Computed values

reaction Mo((CH3)3CN)2(N(CH3)2)2* → Mo((CH3)3CN)(N(CH3)2)2* + (CH3)3CN* on Mo(110) precovered with 9.1 H per nm², 1.75 nm² cell; harmonic transition-state theory on RPBE//rev-vdW-DF2 (remark: may be too fast, as any rise to the separated fragments isn't counted); log10 of the reactive sticking probability at 300 °C, assuming no blocking by the layer: -16.9
the reaction CH3OH* → CH3O* + H* on Ru(0001) precovered with 1.3 PhEt per nm², 1.59 nm² cell, PhEt: ethylbenzene; harmonic transition-state theory on rev-vdW-DF2 (remark: this method missed its lab check on clean surfaces' barriers; any barrier to entering the layer is left out); log10 of the reactive sticking probability at 300 °C, assuming no blocking by the layer: -1.4
Rh(CH₂CHCH₂)₃* → Rh(CH₂CHCH₂)₂* + CH₂CHCH₂* on NH/Rh(111) (NH precoverage = 5.7 nm⁻²), 1.57 nm² cell; harmonic transition-state theory on RPBE//rev-vdW-DF2 (remark: any barrier to entering the layer is left out; no saddle, and the path may rise further; may be too fast, as any rise to the separated fragments isn't counted); log10 of the reactive sticking probability at 300 °C, assuming no blocking by the layer: -20.6